NaLiZnSe2 (C2/m), (110) surface, 3.8 Å film
functional: DFT-PBEsol
ionization potential (IP): 5.24 eV

CaMnF6 (C2/m), (010) facet, film thickness 8.6 Å
functional: DFT-HSE06
computed band gap E_g: 3.63 eV

SrAuCuGe2 (I-4m2), Al-for-Ge substitution, 1-in-10 replacement
functional: DFT-r2SCAN
substitutional energy: -0.04 eV

AgCu (R-3m), (11-20) facet, film thickness 8.3 Å
functional: rMS-RPBEl
remark: doubtful
density of states N(E) averaged over approximately E_F ± 0.2 eV: 0.318 states/eV per atom

EuRhAl4Ge2 (P4/mmm)
functional: MACE-MPA-0 (machine-learned potential)
volume per atom: 18.9 Å3/atom

TiMoN2 (P6_3/mmc), W-for-Mo substitution, 1-in-8 replacement
functional: DFT-PBEsol
substitutional energy: 0.11 eV

HfZr4C5 (C2/m), W substituting for Zr (site 1 of 2), 1 in 12
functional: DFT-r2SCAN
density of states N(E) averaged over approximately E_F ± 0.4 eV: 0.178 states/eV per atom

BaLaSi2 (Cmcm), (100) facet, film thickness 9.1 Å
functional: DFT-PBEsol
surface energy σ: 1.01 J/m2

dihafnium selenide, slab cut parallel to the (0001) plane, approximately 12 Å thick, with Ti on the outermost Hf sites
functional: DFT-PBEsol
work function: 3.86 eV

MgVO2 (I4_1/amd), Mo-for-vanadium substitution, 1-in-8 replacement
functional: r2SCAN+D3(BJ)
total spin magnetic moment of the cell: 1 Bohr magnetons
largest local magnetic moment (spin contribution): 2.297 Bohr magnetons

In5Cl3I2 (C2/m), (100) surface, 19.0 Å film
functional: DFT-r2SCAN
E_vac − E_CBM: 3.42 eV

Fe3Ir (Fm-3m), Al substituting for Fe (next to 8 Fe), 1 in 24
functional: DFT-r2SCAN
density of states N(E) averaged over approximately E_F ± 0.4 eV: 0.423 states/eV per atom
spin polarization ratio near the Fermi energy: -30.15 %
total spin magnetic moment of the cell: 73.69 Bohr magnetons
largest local magnetic moment (spin contribution): 3.112 Bohr magnetons

Ca2IrSn8 (P4/mmm), neutral Ca-on-Sn antisite (site 3 of 3), 33 atoms per supercell, pure elements as reference
functional: DFT (LDA)
remark: doubtful: it includes the strain energy of another functional's geometry
formation energy E_f: -1.02 eV

Ta7NbN4 (P3m1), B-for-N substitution (site 4 of 4), 1-in-16 replacement
functional: DFT-r2SCAN
density of states N(E) averaged over approximately E_F ± 0.4 eV: 0.413 states/eV per atom

ZrTa4C5 (I4/mmm), W-for-Ta substitution (site 2 of 2), 1-in-20 replacement
functional: DFT-HSE06
density of states N(E) averaged over approximately E_F ± 0.4 eV: 0.244 states/eV per atom

RbNaMg2P2 (P4mm), neutral P vacancy (site 1 of 2), 24-atom cell
functional: DFT-r2SCAN
largest local magnetic moment (spin contribution): 0.038 Bohr magnetons